Simulation summary

tetragonal Si3Ge (112) [diamond structure (110)]/cubic SiGe (110) interface
functional: r2SCAN+rVV10
work of separation per unit interface area: 3.28 J/m^2
closest atomic contact across the interface: 2.35 Å
interface dipole Δ: -0.09 eV

ZrNCl monolayer contacted by TiTe2
functional: r2SCAN+rVV10
work per unit area to rigidly separate the interface: 0.219 J/m^2
out-of-plane spacing between the 2D layer and the electrode: 3.574 Å
WF of the contact: 4.987 eV
vacuum level (VL) shift due to the added sheet: -0.098 eV

a-HfO2 covered by crystalline RuTa, with 2 interfacial O atoms per nm²
functional: r2SCAN with HSE06 band edges
remark: a learned potential made the glass; doubtful
Schottky barrier to the valence band: 3.779 eV

cubic CoAl (111) on a rhombohedral Sr3P2O8 (0001) substrate
functional: r2SCAN+rVV10 with HSE06 band edges
remark: this method failed a lab check: a barrier's change between two metals on one substrate
Schottky barrier to the conduction band: 3.83 eV
Schottky barrier to the valence band: 3.71 eV

tetragonal Zr2Ni (101)/tetragonal Bi2O2Te (101) interface
functional: r2SCAN+rVV10
remark: this method failed a lab check: work of separation
work of separation per unit area: 2.56 J/m^2

cubic SrZrO3 (100)/monoclinic TlAsS2 (001) interface
functional: r2SCAN+rVV10 with HSE06 band edges
band offset VBM(SrZrO3) − VBM(TlAsS2): -0.89 eV
band offset CBM(SrZrO3) − CBM(TlAsS2): 1.81 eV

interface of Mg0.4375Zn0.5625Se with Zn0.375Hg0.625Se, (001) orientation, at the in-plane lattice constant of InP
functional: HSE06 with spin–orbit coupling
band offset CBM(Hg0.625Zn0.375Se) − CBM(Zn0.5625Mg0.4375Se): -1.479 eV
band offset VBM(Zn0.5625Mg0.4375Se) − VBM(Hg0.625Zn0.375Se): -0.658 eV
theoretical band gap of Mg0.4375Zn0.5625Se: 2.645 eV
theoretical band gap of Zn0.375Hg0.625Se: 0.507 eV

hexagonal V2AlC (0001) on a TiO2 (101) [I41/amd] substrate
functional: r2SCAN+rVV10 with HSE06 band edges
remark: this method failed a lab check: a barrier's change between two metals on one substrate
Schottky barrier to the conduction band: 0.14 eV
Schottky barrier to the valence band: 3.45 eV

Sn(100) on LaPO4(010) (monazite structure)
functional: r2SCAN+rVV10
vertical distance across the interface: 2.34 Å

P6/mmm YSi2(10-10) on Pnma PbCl2(100)
functional: r2SCAN+rVV10
remark: this method failed a lab check: work of separation
work of separation per unit area: 0.48 J/m^2

a-Y0.8Ga0.2O1.5/MoS2 monolayer interface
functional: r2SCAN meta-GGA
remark: a learned potential made the glass; this method failed its lab check
ρ (insulator): 5.003 g/cm^3
optical permittivity of the dielectric: 3.707

interface of CdTe with Mg0.75Cd0.25Te, (001) orientation, at the in-plane lattice constant of CdTe
functional: HSE06 with spin–orbit coupling
band offset CBM(Cd0.25Mg0.75Te) − CBM(CdTe): 0.685 eV
band offset VBM(CdTe) − VBM(Cd0.25Mg0.75Te): 0.477 eV
theoretical band gap of CdTe: 1.266 eV
theoretical band gap of Mg0.75Cd0.25Te: 2.429 eV

interface between YC2 and BP (110)
functional: r2SCAN meta-GGA
interface energy: 0.77 J/m^2

GaAs/GaAs0.6875P0.3125 on GaAs0.6875P0.3125(001)
functional: HSE06 with spin–orbit coupling
band offset CBM(GaAs0.6875P0.3125) − CBM(GaAs): 0.158 eV
band offset VBM(GaAs) − VBM(GaAs0.6875P0.3125): 0.185 eV
theoretical band gap of GaAs: 1.373 eV
theoretical band gap of GaAs0.6875P0.3125: 1.716 eV

interface between C49-TiSi2 and Si (111), with segregated In
functional: r2SCAN with HSE06 band edges
remark: this method failed its lab check
Schottky barrier to the conduction band: 0.51 eV
Schottky barrier to the valence band: 0.61 eV

a-Al2O3 covered by crystalline Cd3Al
functional: r2SCAN meta-GGA
remark: a learned potential made the glass
vacuum work function of the separated metal slab: 4.063 eV
unrelaxed Wad: 0.613 J/m^2

a-Al2O3 covered by largely disordered Ba3Zr
functional: r2SCAN meta-GGA
remark: a learned potential made the glass
vacuum work function of the separated metal slab: 2.375 eV
unrelaxed Wad: 2.611 J/m^2

amorphous Sc0.9Mg0.1O1.45 on monolayer MoTe2
functional: r2SCAN with hybrid band edges
remark: a learned potential made the glass; this method failed its lab check
conduction band discontinuity (Sc0.9Mg0.1O1.45 minus MoTe2): 2.63 eV
valence band discontinuity (barrier for holes from MoTe2 into Sc0.9Mg0.1O1.45): 1.961 eV

a-HfO2 covered by CaTl
functional: r2SCAN meta-GGA
remark: a learned potential made the glass
vacuum work function of the separated metal slab: 2.816 eV
unrelaxed Wad: 2.308 J/m^2

cubic Ba2MgWO6 (111)/tetragonal La2Pd2O5 (110) interface
functional: r2SCAN+rVV10
work of separation per unit area: 2.04 J/m^2
minimum distance across the interface d_min: 2.25 Å
interface dipole Δ: -0.72 eV

cubic NiAl (110)/monoclinic Nb2O5 (001) interface
functional: r2SCAN+rVV10
minimum distance across the interface d_min: 1.80 Å
interface dipole Δ: -0.17 eV

interface between Ni3B and AlN (10-10)
functional: r2SCAN meta-GGA
interface energy: 1.77 J/m^2

P-3m1 MgO2H2(0001) on P41212 MgAs4(100)
functional: r2SCAN+rVV10 with HSE06 band edges
band offset VBM(MgO2H2) − VBM(MgAs4): -3.38 eV
band offset CBM(MgO2H2) − CBM(MgAs4): 1.76 eV

tetragonal InGaAs2 (100) [zincblende (110)]/tetragonal AlInP2 (112) [zincblende (110)] interface, lattice match 4
functional: r2SCAN+rVV10 with dielectric-dependent hybrid r2SCAN band edges
remark: not checked against measurements
band offset VBM(InGaAs2) − VBM(AlInP2): 0.86 eV
band offset CBM(InGaAs2) − CBM(AlInP2): -0.92 eV

interface between V3Sb and AlN (10-10)
functional: r2SCAN meta-GGA
interface energy: 2.28 J/m^2

a-HfO2 covered by crystalline Zr3Nb, with 7 interfacial O atoms per nm²
functional: r2SCAN meta-GGA
remark: a learned potential made the glass; this method failed its lab check
effective work function (EWF): 3.617 eV

Ir-doped Ta at 550 K
functional: r2SCAN meta-GGA
free energy of grain boundary segregation: -0.285 eV
most negative segregation energy: -0.149 eV
volume increase per atom of solute in solid solution: -5.739 Å^3

P21/m Pt6Si5(001) on Imma Zn2SnO4(101) [spinel (111)]
functional: r2SCAN+rVV10 with HSE06 band edges
remark: this method failed a lab check: a barrier's change between two metals on one substrate
Schottky barrier to the conduction band: 0.32 eV
Schottky barrier to the valence band: 2.50 eV

Ta5Si3 on Si(111), with segregated Zr
functional: r2SCAN with HSE06 band edges
remark: this method failed its lab check
Schottky barrier to the conduction band: 0.34 eV
Schottky barrier to the valence band: 0.78 eV

interface of SrGe0.75Zr0.25O3 with Pb0.5Sr0.5TiO3, (001) orientation, at the in-plane lattice constant of SrTiO3
functional: a dielectric-dependent hybrid with spin–orbit coupling
band offset VBM(SrZr0.25Ge0.75O3) − VBM(Sr0.5Pb0.5TiO3): -1.130 eV
theoretical band gap of SrGe0.75Zr0.25O3: 4.688 eV
theoretical band gap of Pb0.5Sr0.5TiO3: 2.535 eV

cubic Ir (110) on a hexagonal AlN (11-20) substrate
functional: r2SCAN+rVV10 with HSE06 band edges
remark: this method failed a lab check: a barrier's change between two metals on one substrate
Schottky barrier to the conduction band: 3.14 eV
Schottky barrier to the valence band: 2.51 eV

cubic ThN (111)/cubic LaP (100) interface
functional: r2SCAN+rVV10
remark: this method failed a lab check: work of separation
work of separation per unit area: 1.86 J/m^2